Task: estimate the r2SCAN result for orthorhombic Y₃WB₇ in Cmcm.
Answer: B–B nearest-neighbor distance 1.81 Å, NN W–B separation 2.33 Å and NN Y–B separation 2.65 Å

Q: What does r2SCAN give for tetragonal ScHf₂Zn in I4/mmm?
A: The NN Sc–Zn separation is 2.87 Å, the NN Hf–Zn separation is 2.91 Å and the Hf–Hf nearest-neighbor distance is 3.12 Å.

Q: What does r2SCAN give for CaEu2(BO3)2 in C2/m?
A: The NN B–O separation is 1.37 Å, the NN Ca–O separation is 2.30 Å and the NN Eu–O separation is 2.59 Å.

Q: What does r2SCAN give for monoclinic NaSc(SO₄)₂ in C2/m?
A: The NN S–O separation is 1.44 Å, the NN Sc–O separation is 2.05 Å and the NN Na–O separation is 2.37 Å.

Q: What does r2SCAN give for rhombohedral In₆MoO₁₂ in R3̄?
A: The NN Mo–O separation is 1.92 Å and the NN In–O separation is 2.07 Å.

Task: estimate the r2SCAN+U result for trigonal Cu₂FeIrO₄ in P3̄m1.
Answer: NN Cu–O separation 1.82 Å, NN Ir–O separation 2.05 Å and NN Fe–O separation 2.06 Å

Q: What does r2SCAN+rVV10 give for monoclinic K₂TaCl₄F₂ in C2/m?
A: The NN Ta–F separation is 1.91 Å, the NN Ta–Cl separation is 2.44 Å and the NN K–F separation is 2.95 Å.

Q: What does r2SCAN give for RhPdCuSb in F-43m?
A: The NN Pd–Cu separation is 2.70 Å, the NN Rh–Cu separation is 2.70 Å and the NN Rh–Sb separation is 2.70 Å.

Q: What does r2SCAN give for orthorhombic Ir₆Zn₅Ga in Immm?
A: The NN Ir–Ga separation is 2.58 Å and the NN Ir–Zn separation is 2.59 Å.

Q: What does r2SCAN give for BaSrMo2O8 in I-4m2?
A: The NN Mo–O separation is 1.77 Å, the NN Sr–O separation is 2.61 Å and the NN Ba–O separation is 2.64 Å.

Task: estimate the r2SCAN result for Sc3Zn7Ga2 in R-3m.
Answer: Zn–Zn nearest-neighbor distance 2.55 Å, NN Zn–Ga separation 2.59 Å, NN Sc–Zn separation 2.98 Å and NN Sc–Ga separation 3.02 Å

Q: What does r2SCAN give for monoclinic Mn₃FeB₄ in Pm?
A: The B–B nearest-neighbor distance is 1.79 Å, the NN Mn–B separation is 2.15 Å and the NN Fe–B separation is 2.16 Å.